Simulation summary

1. ordered Ga2.5Al1.5N3P [Cm, No. 8], B(Al) (site 3 of 3), 1 in 6: hybrid DFT (HSE06) electronic density of states near the Fermi level (within about 0.4 eV) 0.011 states/eV per atom
2. Ti4TaV3Si8 [Pmm2], neutral V-on-Ti antisite (site 4 of 4), 32-atom cell: rev-vdW-DF2 electronic density of states near the Fermi level (within about 0.4 eV) 0.643 states/eV per atom
3. Ba4Rh2AuZn [P-6m2], neutral Zn-on-Au antisite, 32-atom cell: BEEF-vdW electronic density of states near the Fermi level (within about 0.4 eV) 0.774 states/eV per atom
4. ScCo4Zn [F-43m]: HSE12s electronic density of states near the Fermi level (within about 0.4 eV) 0.272 states/eV per atom, spin polarization P close to the Fermi level 40.52 %, largest local magnetic moment (spin contribution) 2.089 Bohr magnetons
5. L12 AuCu3 [Pm-3m, No. 221]: rev-vdW-DF2 electronic density of states near the Fermi level (within about 0.4 eV) 0.292 states/eV per atom
6. Heusler Co2FeGa, Rh(Fe), 1 in 8: DFT (r2SCAN) electronic density of states near the Fermi level (within about 0.4 eV) 0.477 states/eV per atom, spin polarization P close to the Fermi level -26.05 %, total magnetic moment per cell 40.27 Bohr magnetons, largest local magnetic moment (spin contribution) 2.904 Bohr magnetons
7. Y4TeSe2 [R-3m], neutral Y vacancy (6-fold site), 28-atom cell: hybrid DFT (HSE06) electronic density of states near the Fermi level (within about 0.4 eV) 0.490 states/eV per atom
8. Sc3FeSi3 [C2/m], Ni substituting for Fe, 1 in 6: r2SCAN+rVV10 electronic density of states near the Fermi level (within about 0.4 eV) 0.566 states/eV per atom
9. Ba2CaMnO6 [Fm-3m, No. 225], Ru(Mn), 1 in 4: optB88-vdW electronic density of states near the Fermi level (within about 0.4 eV) 0.546 states/eV per atom, spin polarization P close to the Fermi level 53.26 %, total magnetic moment per cell 4.981 Bohr magnetons, largest local magnetic moment (spin contribution) 1.399 Bohr magnetons
10. HfW2 [P63/mmc], Mn substituting for W (6-fold site), 1 in 24: DFT (r2SCAN) electronic density of states near the Fermi level (within about 0.4 eV) 0.480 states/eV per atom
11. MnNi5P [P4/mmm, No. 123], neutral Ni(i), 28-atom cell: r2SCAN+rVV10 (remark: doubtful) electronic density of states near the Fermi level (within about 0.4 eV) 0.609 states/eV per atom, spin polarization P close to the Fermi level 10.98 %, total magnetic moment per cell 17.35 Bohr magnetons, largest local magnetic moment (spin contribution) 3.814 Bohr magnetons
12. Ti3W [Cmcm, No. 63], neutral V(W), 32-atom cell: DFT (r2SCAN) electronic density of states near the Fermi level (within about 0.4 eV) 1.264 states/eV per atom